compound  space group  system  theory  result
Ni7Si  Fm-3m  -  SOGGA  density of states within about 0.2 eV of the Fermi level 1.296 states/eV per atom; spin polarisation near the Fermi level -60.02 %; largest spin moment on one atom 0.517 μB
PtVGeSi  P4mm, No. 99  same cell size and shape as PtNiGeSi  PBEsol  density of states within about 0.2 eV of the Fermi level 0.700 states/eV per atom; mean Fermi velocity 2.841 10⁵ m/s